Zn5SeTe4 (space group I-4)
functional: DFT-PBEsol
remark: without LO-TO splitting
highest zone-center phonon frequency: 206 cm⁻¹

HfNb6C2N5 (space group Imm2, No. 44)
functional: PET-MAD-S 1.6 (machine-learned potential)
remark: without LO-TO splitting
highest zone-center phonon frequency: 615 cm⁻¹

Cd7Cu (space group Fmmm, No. 69)
functional: DFT-r2SCAN
remark: doubtful: it relaxed to a cell whose proportions differ from the given one's by over 8%; without LO-TO splitting
highest zone-center phonon frequency: 161 cm⁻¹

Pt2Co3Rh (space group Pmm2)
functional: MACE-MPA-0 (machine-learned potential)
remark: without LO-TO splitting
highest zone-center phonon frequency: 215 cm⁻¹